Formula, Case, Functional, Remark, Result
low-density a-InGaZnO4 model with ρ = 4.75 g·cm⁻³, "O atom (bonded to 2 In and 2 Zn; 3.17 Å from the defect) at an O vacancy holding one H (charge +1; as H on metal; the missing O was bonded to 1 In, 1 Ga and 1 Zn; nearest metals In at 2.0 Å, Zn at 2.0 Å, Ga at 3.4 Å, In at 3.6 Å and Zn at 4.1 Å)", HSE06 on r²SCAN geometries, such values missed their lab check; a learned potential made the glass, electric quadrupole coupling constant C_Q of the O-17 nucleus 1.56 MHz
fluorite calcium fluoride, interstitial Si (Si_i), r2SCAN meta-GGA, this charge state isn't settled, "r_min(Si–Ca), charge state q = -3 2.61 Å"